tetragonal CdSnTe2 (cadmium tin telluride) (P4/mmm) / PET-OMat-S (machine-learned potential) / elastic modulus C44 15.04 GPa / Hill-averaged Poisson ratio 0.285 / vL (polycrystal) 3.254 km s⁻¹ / transverse wave speed cT in a polycrystalline solid 1.784 km s⁻¹ / elastic Debye temperature θD 189.0 K
Hf2Cu2GeSiSb2 (P-4m2) / PET-OMat-S (machine-learned potential) / elastic modulus C44 33.48 GPa / Hill-averaged Poisson ratio 0.338 / vL (polycrystal) 4.061 km s⁻¹ / transverse wave speed cT in a polycrystalline solid 2.009 km s⁻¹ / elastic Debye temperature θD 254.2 K
hexagonal SrAuP (strontium gold phosphide) (P63/mmc) / WC / elastic modulus C44 33.30 GPa / Hill-averaged Poisson ratio 0.256 / vL (polycrystal) 4.080 km s⁻¹ / transverse wave speed cT in a polycrystalline solid 2.336 km s⁻¹ / elastic Debye temperature θD 272.8 K
hexagonal Mo-Fe compound MoFe7 (P-6m2) / PET-OMat-S (machine-learned potential) / elastic modulus C44 85.04 GPa / Hill-averaged Poisson ratio 0.221 / vL (polycrystal) 5.345 km s⁻¹ / transverse wave speed cT in a polycrystalline solid 3.198 km s⁻¹ / elastic Debye temperature θD 472.6 K